DFT results

crystal, space group, theory, remark, largest atomic spin magnetic moment [μB], measured
rhombohedral BiFeO3, #161, LDA+U, not the ground state, 4.146, "ordered moment 3.8 μB (for Fe, approximate)"
orthorhombic Rb4CoVO6, #38, r²SCAN, -, 2.890, -